When Cu₂LiSbS₄ [I4̄2m] (gap: HSE06, wavelength: 589, thickness: 500) is calculated with r²SCAN with independent particles and HSE06's gap, where absorption reaches 1 per μm, the photon energy at which absorption reaches 1 per μm is 1.27 eV.
We ran r²SCAN with independent particles and HSE06's gap, where absorption reaches 1 per μm on chalcopyrite SnBeAs₂ (gap: HSE06, wavelength: 589, thickness: 500) (remark: by direct transitions alone, 0.72 eV above the indirect gap) and found that its photon energy at which absorption reaches 1 per μm is 1.98 eV.
We ran r²SCAN with independent particles and HSE06's gap, where absorption reaches 1 per μm on Li3UO4 [I4/mmm] (gap: HSE06, wavelength: 589, thickness: 500) (remark: 0.60 eV above the gap) and found that its photon energy at which absorption reaches 1 per μm is 4.26 eV.
When yttrium scandium gallium garnet (Y₃Sc₂Ga₃O₁₂) [Ia3̄d] (gap: HSE06, wavelength: 589, thickness: 500) is calculated with r²SCAN with independent particles and HSE06's gap, where absorption reaches 1 per μm, the photon energy at which absorption reaches 1 per μm is 5.54 eV.
We ran r²SCAN with independent particles and r²SCANh's gap, where absorption reaches 1 per μm on Zr3TiMo8O32 [C2] (gap: own, wavelength: 589, thickness: 500) (remark: by direct transitions alone, 0.16 eV above the indirect gap) and found that its photon energy at which absorption reaches 1 per μm is 4.08 eV.
When In3GaP4 [P-43m] (gap: HSE06, wavelength: 589, thickness: 500) is calculated with r²SCAN with independent particles and HSE06's gap, where absorption reaches 1 per μm, the photon energy at which absorption reaches 1 per μm is 1.62 eV.
When Al₇Ge₈SbO₂₈ [P1] (gap: HSE06, wavelength: 589, thickness: 500) is calculated with r²SCAN with independent particles and HSE06's gap, where absorption reaches 1 per μm (remark: by direct transitions alone, 0.23 eV above the indirect gap), the photon energy at which absorption reaches 1 per μm is 4.87 eV.
When orthorhombic TiY₂O₅ [Pnma] (gap: HSE06, wavelength: 589, thickness: 500) is calculated with r²SCAN with independent particles and HSE06's gap, where absorption reaches 1 per μm (remark: by direct transitions alone, 0.17 eV above the indirect gap), the photon energy at which absorption reaches 1 per μm is 5.35 eV.
When palladium(II) selenite (PdSeO₃) [C2/m] (gap: HSE06, wavelength: 589, thickness: 500) is calculated with r²SCAN+rVV10 with independent particles and HSE06's gap, where absorption reaches 1 per μm (remark: 0.78 eV above the gap), the photon energy at which absorption reaches 1 per μm is 2.97 eV.
When LiMgAlF6 [P321] (gap: HSE06, wavelength: 589, thickness: 500) is calculated with r²SCAN with independent particles and HSE06's gap, where absorption reaches 1 per μm, the photon energy at which absorption reaches 1 per μm is 10.47 eV.
When B4C [Cm] (gap: HSE06, wavelength: 589, thickness: 500) is calculated with r²SCAN with independent particles and HSE06's gap, where absorption reaches 1 per μm (remark: by direct transitions alone, 0.69 eV above the indirect gap), the photon energy at which absorption reaches 1 per μm is 4.49 eV.
We ran r²SCAN+U with independent particles and HSE06's gap, where absorption reaches 1 per μm on YMoO3 [Pnma] (gap: HSE06, wavelength: 589, thickness: 500) and found that its photon energy at which absorption reaches 1 per μm is 3.16 eV.
When CoGa2O4 [Fd-3m] (gap: HSE06, wavelength: 589, thickness: 500) is calculated with r²SCAN with independent particles and HSE06's gap, where absorption reaches 1 per μm (remark: by direct transitions alone, 0.49 eV above the indirect gap), the photon energy at which absorption reaches 1 per μm is 4.06 eV.
We ran r²SCAN with independent particles and HSE06's gap, where absorption reaches 1 per μm on Sn₂TiO₆ [P4₂/mnm] (gap: HSE06, wavelength: 589, thickness: 500) (remark: 0.89 eV above the gap) and found that its photon energy at which absorption reaches 1 per μm is 4.43 eV.
When Nb₈TlLi₃O₂₂ [P1] (gap: own, wavelength: 589, thickness: 500) is calculated with r²SCAN with independent particles and r²SCANh's gap, where absorption reaches 1 per μm (remark: by direct transitions alone, 0.14 eV above the indirect gap), the photon energy at which absorption reaches 1 per μm is 3.33 eV.
We ran r²SCAN with independent particles and HSE06's gap, where absorption reaches 1 per μm on calcium hexafluoroplatinate(IV) (CaPtF₆) [R3̄] (gap: HSE06, wavelength: 589, thickness: 500) and found that its photon energy at which absorption reaches 1 per μm is 5.04 eV.